Simulation summary

| Compound | Symmetry | Theory | Plasma energy [eV] | rms band velocity at the Fermi level [×10⁵ m/s] | Resistivity–mean free path product (ρλ) [×10⁻¹⁶ Ω m²] | ω_p,min [eV] | Largest principal value of ω_p [eV] | ρλ along the most favorable axis [×10⁻¹⁶ Ω m²] |
|---|---|---|---|---|---|---|---|---|
| Sc₄ZnC₂Bi | P6̄m2 | r2SCAN | 3.60 | 4.56 | 23.2 | 0.53 | 4.39 | 15.8 |
| Th₃Tl₅ | Cmcm | r2SCAN | 2.62 | 3.72 | 28.7 | 2.56 | 2.67 | 28.2 |
| Hf5Ge4 | P63/mcm | r2SCAN | 3.30 | 4.63 | 22.0 | 2.63 | 4.35 | 14.1 |
| Mg₂Ru₅B₄ | Pbam | r2SCAN | 3.18 | 3.22 | 17.5 | 2.43 | 3.89 | 11.4 |